Computed values

## AB-type thermal ALD of Ru on Ru(10$\bar{1}$1) (A = Ru(Et)(Cp)(CO)2, B = H$_{2}$O), doses: 10 Pa for 2 s then 100 Pa for 10 s, with 5 s purges
a mean-field microkinetic model on optB88-vdW//rev-vdW-DF2 (worse than guessing on published processes) results
remark: this model missed its lab check; the model has no sink for the precursor's carbon, so any that stays limits growth; no sign that the precursor is stable
upper edge of the ALD window within the scanned range of 50 to 400 °C: 400 °C